AlB3N4 in Imm2, at 2 GPa by r²SCAN+rVV10 -> volume per atom 9.4 A^3/atom